Simulation summary

- amorphous InGaZnO4 (cooled at 270 K/ps), Zn atom (bonded to 6 O; 3.37 Å from the defect) at interstitial H (charge +1; as a hydroxyl; nearest metals Ga at 2.4 Å, Zn at 2.5 Å, Zn at 2.6 Å, In at 2.9 Å and Zn at 2.9 Å): LAK on r2SCAN geometries (remark: such values missed their lab check; a learned potential made the glass; includes a lasting rearrangement of the glass) zinc-67 quadrupolar coupling C_Q -12.2 MHz